Hg3PbS2Se2 (Cmm2) / MS2 / electron effective mass: 0.36 m0
trigonal ZnCdMg<sub>2</sub>O<sub>4</sub> (P3m1, trigonal), (0001) biaxial strain, ε = +2.4% / PBEsol / electron effective mass: 0.23 m0
hexagonal LaSH (P-6m2, hexagonal) / LDA / electron effective mass: 0.36 m0
orthorhombic Al<sub>2</sub>Ga<sub>3</sub>P<sub>4</sub>Sb (Imm2, orthorhombic) / PBEsol / electron effective mass: 0.19 m0